Simulation summary

| compound | system | method | remark | result |
|---|---|---|---|---|
| gas-phase reaction W(vinyl)Cl5 → WCl5 + vinyl | - | r²SCAN-D4//PBE0-D3(BJ) | not checked against measurements; spin-orbit coupling is treated only roughly | bond dissociation enthalpy at 298 K 142.6 kJ/mol |
| bare α-Al2O3(0001) | ordered monolayer of the alcohol C8H18O (R-OH → RO* + H*, R = octyl, H* on a surface anion) | r²SCAN+rVV10 on rev-vdW-DF2 geometries | not checked against measurements; a small difference, which magnifies errors; at one density or more, protons moved, so the layer isn't quite the equation's product; at one density or more, a surface atom has sunk, which raises the work function, and another form may be as low | reaction energy per added molecule (on going from 2.56 to 3.41 per nm², negative if favourable) -2.6 eV; reaction energy per added molecule (on going from 3.41 to 5.11 per nm², negative if favourable) -2.0 eV |
| gaseous Co(CO)⁻ | anion of: carbonylcobalt | ωB97M-V//ωB97X-D3(BJ) | spin-contaminated | ground-state spin multiplicity 3 |
| Al2O3-covered Al0.25Ga0.75N(0001) | Ga atom (bonded to 3 N at 1.98 to 2.11 Å and 1 Ga at 2.68 Å; 1.8 Å from the defect's centre; 5.9 Å into the Al0.25Ga0.75N from the interface at the Ga face (0001) of Al0.25Ga0.75N) at an N vacancy (charge -1; 6.1 Å into the Al0.25Ga0.75N from the interface at the N face (000-1) of Al0.25Ga0.75N) in a stack | HSE06 ΔSCF | atoms' shifts narrowly missed their lab check; one small model of the interface; the glass has partly ordered | core-level Ga 2p binding-energy shift (relative to the mean line inside the Al0.25Ga0.75N without the defect) -0.87 eV |